First-principles data

- α-cristobalite SiO2(101) with 4.9 single silanols per nm², O atom (in a molecule with no bond to the surface; bonded to P; accepting 2 H bonds from O) of intact adsorbed PO(OMe)3, coverage 0.61 per nm²: PBEsol ΔSCF on r²SCAN+rVV10 geometries (remark: its lab check passed, but had no case like this) core-level O 1s binding energy (from the vacuum level of the adsorbate-free surface, calibrated to one measured line) 537.61 eV, core-level O 1s binding-energy shift (relative to the substrate's own line) -0.34 eV
- monoclinic HfO$_2$, Ba–H defect pair ($\mathrm{Ba_{Hf}}$–$\mathrm{H_{i}}$), M$_{tot}$ = 0 μ_B at q = +1, M$_{tot}$ = 1 μ_B at q = 0: r2SCAN (remark: one charge is never the lowest (negative U); this method missed its lab check) transition level above valence band (+1/0) 0.53 eV, transition level below conduction band (+1/0) 4.05 eV